Computed values

wurtzite ZnO(10-10) bearing 11.9 F per nm² after fluorination, Cl atom (bonded to Hf; Cl-Hf 2.41 Å) of intact adsorbed HfCl4, coverage 0.75 per nm² | r2SCAN on r2SCAN+rVV10 geometries (remark: the surface is metastable, as it has a lower form; at best metastable, as a reacted form is lower; a bond of the surface opens) | ground-state Bader charge of Cl -0.63 e | Bader charge of Cl with the core hole (hole charge included) 0.06 e | Bader electrons gained by the adsorbate upon core-hole creation (overestimates the charge transfer) 0.22
bare monoclinic HfO2(-111), Zr atom (in C9H17N2Zr; bonded to 2 N and 5 C, and to 2 O of the surface) of the adsorbed product of the step ZrCp(NMe2)3 → Zr(C5H5)(NMe2)2* + NMe2*, coverage 0.76 per nm² | r2SCAN+rVV10 (remark: the product may have lower forms) | height z (z = 0 at the top heavy atom of the adsorbate-free surface) 1.4 Å
Ir (space group Fm-3m), (100) cleavage through a layer of interstitial H, 27.08 H per nm² or 2 per primitive cell of the plane, neutral cell, cut between atomic planes 1.92 Å apart | r2SCAN+rVV10 on r2SCAN geometries (remark: not checked against measurements; the guests by themselves already part the crystal) | Griffith work of fracture after relaxation (both fracture surfaces together) 0.523 J/m²
wurtzite GaN (space group P63mc), manganese-fluorine pair (MnGa–FN), charge -1, spin 5/2, about C1 symmetry, nucleus: F with 2 Ga at 1.88 to 2.13 Å and 1 Mn at 2.09 Å, part of the defect, 2.09 Å from the atom with the most spin | hybrid DFT (HSE06) (remark: in a test radical the isotropic part was over 25% off the all-electron value) | isotropic ¹⁹F hyperfine coupling constant 84.6 MHz | ¹⁹F axial hyperfine parameter (A∥ − a_iso)/2 9.33 MHz
TiN (space group Fm-3m), substitutional antimony on the nitrogen site (SbN) | optB86b-vdW on r2SCAN geometries (remark: not checked against measurements) | dissolution energy of Sb with bulk Sb and N2 as reference states 10.86 eV
H + IrH(PF3)4 → H2 + Ir(PF3)4 (abstraction, gas phase) | ωB97X-D3(BJ) | entropy of activation at 298 K with respect to the free reactants (doublet channel, 1 bar standard state) -92.3 J/(mol K) | ZPE contribution to ΔH‡ relative to the separated reactants on the doublet surface -0.7 kJ/mol
reaction Rh(Cp)* → Rh(cyclo[CCHCHCHCH])* + H* on Al/Rh-terminated RhAl(110) precovered with 3.0 Cl per nm², 1.01 nm² cell | rev-vdW-DF2 (remark: this method missed its lab check on clean surfaces' barriers; it binds differently on the clean surface) | change in apparent activation energy relative to the clean surface, both measured from the gas phase 0.10 eV
amorphous Si3N4 surface bearing 4.3 fluorine atoms and 4.3 NH groups per square nanometer, etch step (*N)2(*NH)SiF + HF(g) + HF(g) → (*N)(*NH)SiF2 + *NH + HF(g) (HF breaking the Si-N back bond (to *N), with a second HF as the proton's relay), at the Si that starts bonded to F at 1.59, N at 1.69, N at 1.80 and N at 1.84 Å, whose 1.80 Å bond breaks, 1.16 nm² cell | r2SCAN+rVV10 (remark: one patch of a glass that a learned potential made; one site of one small amorphous model; the surface is metastable, as it has a lower form) | Si-F distance at the transition state (a bond that the reaction forms) 2.23 Å | F-H distance at the transition state (a bond that the reaction forms) 1.15 Å | N-H distance at the transition state (a bond that the reaction forms) 1.15 Å | transition-state F-H bond length, shorter of the two bonds broken 1.12 Å | transition-state F-H bond length, longer of the two bonds broken 1.35 Å | silicon–nitrogen separation in the transition state for the bond that breaks 2.00 Å
the gas-phase dissociative ionization e⁻ + BMe3(NHMe2) → BMe3⁺ + HNMe2 + 2 e⁻ | r2SCAN-D4//ωB97X-D3(BJ) (remark: not checked against measurements) | thermochemical onset at 0 K 10.18 eV
polar orthorhombic (Pca21) HfO2 with Ca on 6.25% of the cation sites and compensating vacancies on 3.12% of the O sites, clamped to the polar phase's (001) plane at +2% biaxial strain, in its own lowest orientation, one quasi-random Hf30Ca2O62 cell | DFT (PBEsol) (remark: not checked against measurements) | energy relative to the polar orthorhombic Pca2_1 film -17.6 meV per formula unit
(101) face of α-cristobalite (SiO2) bearing 4.9 single silanols (≡Si–OH) per square nanometre, reaction O-InEt2* + H2O → O-InEt(OH)* + C2H6 (co-reactant's ligand exchange; following O-H* + InEt3 → O-InEt2* + C2H6; the grafted In is bonded to one O and one OH of the surface), 1.63 nm² cell | r2SCAN+rVV10 | highest occupied orbital energy E_HOMO of the reacted slab (vacuum level at zero, any gaseous product desorbed) -7.04 eV | lowest unoccupied orbital energy of the slab on the vacuum scale after the step, once any gaseous product has left -2.17 eV | change in slab dipole per cell along the outward normal from before to after the step, once any volatile product has left 0.01 e Å
amorphous Ga2O3, O atom (neighbours Ga at 1.83 Å (which has 4 O), Ga at 2.01 Å (5 O), Ga at 2.10 Å (5 O); 2.22 Å from the defect) at an O vacancy (charge +2; the missing O was bonded to 3 Ga; nearest metals Ga at 1.8 Å, Ga at 2.5 Å, Ga at 2.5 Å, Ga at 2.5 Å and Ga at 3.1 Å) | LAK on r2SCAN geometries (remark: such values missed their lab check; a learned potential made the glass; includes a lasting rearrangement of the glass) | ¹⁷O NMR quadrupolar coupling parameter C_Q 5.80 MHz | electric-field-gradient (EFG) asymmetry η 0.47
Ga-Zn-O in the amorphous phase (Ga:Zn at. ratio 1:1), O atom (neighbours Ga at 1.86 Å (which has 4 O), Ga at 1.93 Å (4 O), Ga at 1.97 Å (4 O); 1.86 Å from the defect) at an O vacancy (charge +2; the missing O was bonded to 2 Ga and 1 Zn; nearest metals Ga at 2.0 Å, Ga at 2.4 Å, Zn at 2.7 Å, Ga at 3.5 Å and Ga at 3.7 Å) | DFT (r2SCAN) (remark: such values missed their lab check; a learned potential made the glass) | ¹⁷O NMR quadrupolar coupling parameter C_Q 6.00 MHz | electric-field-gradient (EFG) asymmetry η 0.07
hydroxylated hexagonal La2O3(0001) at a coverage of 10.0 OH per nm², reaction O-H* + TiCl4 → O-TiCl3* + HCl (first ligand exchange), 1.20 nm² cell | HSE06-D3(BJ)//r2SCAN+rVV10 (remark: not checked against measurements) | E(separated products) − E(separated reactants) -1.85 eV | ΔE_rxn from the separated reactants to the separated products, at the most favourable site found -2.78 eV | reaction energy excluding product desorption (separated reactants to adsorbed products) -2.02 eV | E_des of the gaseous product 0.17 eV
amorphous In-Zn oxide (In:Zn = 1:5), Zn atom (neighbours O at 1.93, 1.95 and 2.02 Å; H at 1.75 Å; nearest metal Zn at 2.67 Å; 1.75 Å from the defect) at an O vacancy with one H 3.3 Å away (charge 0; as H on metal; the missing O was bonded to 4 Zn; the metals nearest to the vacant site are In at 1.8 Å, Zn at 2.0 Å, Zn at 2.1 Å, In at 2.5 Å and Zn at 3.4 Å) | LAK on r2SCAN geometries (remark: a learned potential made the glass; it may ionize in a larger cell; this form is never the stable one in HSE06) | site-projected s spin magnetisation (PAW sphere) -0.003 electrons | p contribution to the atom's net spin in its projector augmented-wave (PAW) sphere 0.001 electrons | d component of the site-projected spin magnetisation (PAW sphere) 0.007 electrons
oxidation of SiF3-H at the Si-H bond by aqueous H2O2 in the presence of NH3, 3 further explicit waters, etchant at 1 mol/L, its parts already together, multistep oxidation | ωB97M-V/C-PCM//B3LYP-D4 (remark: this method missed its lab check) | ΔG(INT1, adduct) at 25 °C relative to separated reactants -14.0 kJ/mol | ΔG(separated reactants → transition state 2) for forming the Si–O bond at 25 °C -1.8 kJ/mol | Gibbs energy ΔG of the 2nd intermediate (addition complex) relative to the infinitely separated reactants at 25 °C -5.6 kJ/mol | Gibbs free energy of the product complex relative to the separated reactants at 25 °C -479.5 kJ/mol
2L WSSe (SWSe–SeWS, AbA BcB stacking), under a vertical pressure of 4 GPa, sites lettered from the bottom, anions in capitals | rev-vdW-DF2 (remark: not checked against measurements) | change in electrostatic potential from the bottom vacuum to the top vacuum -80.1 mV | interlayer shear mode frequency in the rigid-layer approximation 24.4 cm-1 | rigid-layer breathing mode frequency 43.1 cm-1 | splitting between the two highest valence bands at K 108 meV | interlayer electrostatic potential difference (top minus bottom, averaged over each layer's atoms) -76.1 mV
diffusion of the interstitial H along the coincidence interface of C54 TiSi2(001) with Ta-terminated WC-type TaN(0001), matched at 7:19 surface cells, rotated by 4.2°, TaN strained by -1.2% and -1.8%, with a the shortest axis and c the longest | DFT (r2SCAN) (remark: this method missed its lab check; an idealized interface; the host has moments that may be an artifact; not relaxed in its magnetic state) | ΔE_seg (reference: same defect in bulk TiSi2, negative = segregation favored) -0.68 eV
(2×1)-reconstructed Si(100) surface with each dimer atom capped by one F, surface Si atom (bonded to 3 Si, and to Ru of the adsorbate; 2.6 Å below the adsorbate-free surface's top heavy atom) beside reacted RuO4 (split into O2Ru (on Si) and 2 × O (on Si)), coverage 0.85 per nm² | r2SCAN on r2SCAN+rVV10 geometries (remark: other products may be lower) | ground-state Bader charge of Si 0.17 e | Bader charge of Si with the core hole (hole charge included) -1.14 e
2H-AlN, scandium-beryllium pair (ScAl–BeAl), charge +1, spin 1, about C1 symmetry, nucleus: Al with 4 N at 1.87 to 1.89 Å, 1.89 Å from the atom with the most spin | DD-PBE0 on HSE06 geometries | ²⁷Al CQ 4.75 MHz | Voronoi spin population of the atom -0.001 electrons
In-Zn-O in the amorphous phase (In:Zn at. ratio 1:3), O atom (bonded to 1 In and 3 Zn; 3.08 Å from the defect) at an O vacancy holding one H (charge +1; as H on metal; the missing O was bonded to 1 In and 3 Zn; nearest metals Zn at 2.0 Å, Zn at 2.1 Å, In at 2.4 Å, Zn at 2.8 Å and Zn at 3.4 Å) | HSE06 on r2SCAN geometries (remark: such values missed their lab check; a learned potential made the glass) | ¹⁷O NMR quadrupolar coupling parameter C_Q 3.18 MHz
RuSi (space group Pm-3m), Zn migration by the vacancy mechanism, on Ru's site, paired with a vacancy of Ru | optB86b-vdW on r2SCAN geometries (remark: the same calculation in r2SCAN missed its lab check; an upper bound) | activation energy of diffusion at a fixed vacancy concentration 3.31 eV
C diffusion along the Σ9 (114)[1-10] STGB in fcc Cu | DFT (r2SCAN) (remark: this method missed its lab check) | energy of substitutional C above the most favourable C configuration there 0.75 eV | interstitial carbon energy relative to the most stable carbon state there 0.00 eV
(001)-oriented polar orthorhombic ZrO2 (space group Pca2_1) between short-circuited (110)-oriented molybdenum electrodes, 8 cation planes thick, bcc Mo strained to fit the film, abrupt single-domain model, polarization counted from cubic fluorite, with 1/2 O removed for each outermost cation at its top interface, polarized away from the top interface, at the interface that the polarization points away from | r2SCAN+rVV10 (remark: not checked against measurements) | film–electrode spacing, measured from the outermost cations to the first electrode plane 2.72 Å | corrugation of the electrode plane nearest the film 0.28 Å | areal charge density σ of the nearer electrode half from Bader analysis -0.35 e/nm² | average Bader charge of the film's outermost O atoms -1.26 e | maximum vertical offset Δz of the film's O from its outermost cations (positive toward the electrode) 1.32 Å
one Ru adatom on 0.25 ML S/Pt(111) | transition-state theory on RPBE (remark: not checked against measurements; the added element's arrangement is assumed; the prefactor is assumed, and may be tenfold off) | rate constant k_hop(25 °C) per path, easiest direction 150000 s⁻¹ | rate constant k_hop(100 °C) per path, easiest direction 6.3e+06 s⁻¹ | rate constant k_hop(250 °C) per path, easiest direction 4.9e+08 s⁻¹ | rate constant k_hop(400 °C) per path, easiest direction 5.9e+09 s⁻¹
periclase (MgO), copper in an interstitial position (Cu_i), charge +2, 1 unpaired electron, no free-carrier scattering, 1e20 defects/cm³ | HSE06 (partly with r2SCAN force constants) + T-matrix and Boltzmann transport (remark: the same calculation in r2SCAN missed its lab check on dopants that give free carriers; the defect's scattering is probably a little low; leaves out scattering by the defect's spin or reorientation; may not be converged in the phonon mesh; rough, as an atom is too loosely held to be harmonic) | κL reduction at 300 K 49 % | Δ(1/κ) at 300 K 17 m K/kW
W atom dissolved interstitially in amorphous Al3O3N, charge +4, Fermi level at mid-gap, mean over cells' lowest sites | DFT (r2SCAN) (remark: not checked against measurements; a learned potential made the glass) | solution energy relative to bulk W 4.76 eV | solution energy relative to a free tungsten atom -3.17 eV
rutile GeO2 (space group P42/mnm), substitutional mercury on the germanium site (HgGe), charge -1, spin 1/2, about D2h symmetry, nucleus: O with 2 Ge at 1.83 to 1.85 Å and 1 Hg at 2.09 Å, 2.09 Å from the atom with the most spin, mean of 4 alike | hybrid DFT (HSE06) | oxygen-17 hyperfine interaction tensor eigenvalue closest to zero -31.6 MHz | ¹⁷O HFC principal value Aii (second largest in magnitude) -32.2 MHz | ¹⁷O principal hyperfine coupling constant (largest in magnitude) -117 MHz | core-polarization contribution to the ¹⁷O isotropic hyperfine coupling constant 23.4 MHz
*Si3H8 + *I → *SiH3SiH2SiH2 + *HI on MoSi2(10-11) (hexagonal, Si-terminated) | rev-vdW-DF2 (remark: not checked against measurements; the surface itself rearranges; a bond is so stretched that an adsorbate may be little more than its pieces) | ΔrE for separately adsorbed species 0.46 eV
AlH(CH3) adsorbed on the CH3O-precovered Al-terminated Al3Ta(110) surface (8.6 CH3O/nm²), 1.4 nm² cell | optB88-vdW//rev-vdW-DF2 (remark: the same calculation in rev-vdW-DF2 missed its lab check on clean surfaces; the surface itself rearranges; the layer rearranges into a lower form than its reference; an adsorbed state may be short-lived; the layer has a lower arrangement that the search missed) | reaction energy for formation from Al(s) and CH4(g) 0.40 eV | adsorption energy relative to that on the clean surface (positive = destabilized) 0.44 eV
ZnInGaO4 (space group R3m), substitutional silicon on the oxygen site (SiO), ordered model, (1 Zn + 3 In)-coordinated O site, charge +4, Si relaxed off the site, like an interstitial beside a vacancy, no free-carrier scattering, averaged over directions | r2SCAN + T-matrix and Boltzmann transport (remark: this method missed its lab check on dopants that give free carriers; the defect's scattering is probably a little low; rough, as it's largely extrapolated to long waves; the real, disordered material conducts heat much less well; rough, as an atom is too loosely held to be harmonic) | phononic thermal conductivity at 300 K with 1 × 10²¹ defects per cubic centimetre 4.81 W m-1 K-1
(110) face of bare molybdenum, ordered monolayer of the alcohol C4H10O (R-OH → RO* + ½ H2, R = butyl), 3.58 molecules per nm², 1 per cell | r2SCAN+rVV10 on rev-vdW-DF2 geometries (remark: not checked against measurements) | reaction energy per molecule relative to the uncoated surface and gas-phase molecules (negative = favorable) -2.11 eV | work function of the bare surface 4.76 eV